First-principles data

Within r2SCAN+rVV10, Li2ReBr6 (lithium rhenium bromide) [R-3] is found to have a largest atomic moment of 1.98 μB, a magnetisation of 0.00 T and a lead of parallel spins over the best other order of -10 meV per magnetic atom.
Within r2SCAN+U+rVV10, MoCl3 (molybdenum chloride) [P-31c] is found to have a net magnetic moment of 0.00 μB per atom.
Within r2SCAN+U+rVV10, Fe3Sb2O4Br4 [Cmce] (remark: the magnetic order is undecided) is found to have a largest atomic moment of 3.30 μB, a magnetisation of 0.00 T and a lead of parallel spins over the best other order of -5 meV per magnetic atom.
Within DFT-r2SCAN, the (103) surface of chalcopyrite MgGeP2 is found to have a surface energy of 0.89 J/m².
Within DFT-r2SCAN, MgZnSi2As4 [I-4] is found to have a net magnetic moment of 0.00 μB per atom.
Within DFT-r2SCAN, half-Heusler HfCoBi is found to have a bulk modulus of 136 GPa.
Within r2SCAN+U, SrW2O6 [C2/m] (remark: the magnetic order is undecided) is found to have a largest atomic moment of 0.45 μB, a magnetisation of 0.18 T and a lead of parallel spins over the best other order of 0.0 meV per magnetic atom.
La3SbO7 [Cmcm] was studied in DFT-r2SCAN, where its depth of the self-trapped hole's level equals 2.06 eV and its hole self-trapping energy equals 0.589 eV.
Within r2SCAN+rVV10, the (100) surface of YSiSe3 [P21/c] is found to have a surface energy of 0.46 J/m².
Within DFT-HSE06, LaCuOSe [P4/nmm] is found to have a theoretical least direct gap of 2.69 eV, a theoretical band gap with spin-orbit coupling of 2.60 eV, a density of 6.77 g/cm³ and an energy above competing phases of -76 meV/atom. Measurements on it find a band gap of 2.8 eV (ZrCuSiAs type) and a band gap of 2.8 eV (direct).
Within r2SCAN+rVV10, the (210) surface of HfMnAs (hafnium manganese arsenide) [Pnma] is found to have a surface energy of 1.67 J/m².
Mg3Ga2Se6 (magnesium gallium selenide) [P1] was studied in r2SCAN+rVV10, where its bulk modulus equals 39 GPa.
CuHgAuSnTe4 [I-4] was studied in r2SCAN+rVV10, where its formation energy equals -0.12 eV per atom.
Within DFT-r2SCAN, La12In20O47Te [P1] is found to have an electronic permittivity by r2SCAN of 4.40.
Within DFT-r2SCAN, the Pt-Mn-Al compound Pt2MnAl [I4/mmm] is found to have a formation energy of -0.91 eV per atom.
Within r2SCANh, Sr24W7AsO48 [P-1] is found to have a theoretical band gap of 0.85 eV.
Within DFT-r2SCAN, the (001) surface of NaAu9Zn3 [C2/m] is found to have an adsorption energy of whole H2 in r2SCAN of -0.07 eV.
Within DFT-r2SCAN, the (310) surface of Ba5O4 (barium oxide) [I4/m] is found to have a work function of 2.28 eV.
A neutral missing O atom (VO) in CaTi2SnO6 (calcium titanium tin oxide) [Amm2] was studied in DFT-r2SCAN, where its change of the net moment by a vacancy equals 0.00 μB.
The (201) surface of Ca3MgTe4 (calcium magnesium telluride) [Cmmm] was studied in r2SCAN+rVV10, where its surface energy equals 0.43 J/m².
Within DFT-r2SCAN, Mn2TaSe6 (manganese tantalum selenide) [P-31m] is found to have a density of 6.10 g/cm³, an energy above competing phases of 27 meV/atom, a cohesive energy of 4.03 eV/atom and a states at Fermi level of 0.38 per eV per atom.
Within DFT-r2SCAN, ScNb2O6 (scandium niobium oxide) [P2_1/c] is found to have a formation energy of -3.14 eV per atom.
M'-LuTaO4 [P2/c] was studied in the study of doping limits (r2SCAN, against HSE06's band edges), where its n-type doping limit below the conduction-band bottom equals 0.48 eV and its p-type doping limit above the valence-band top equals 1.28 eV.
Within DFT-r2SCAN, CuHg2GaSe4 (copper mercury gallium selenide) [I-4] is found to have a volume of 25.4 Å³ per atom.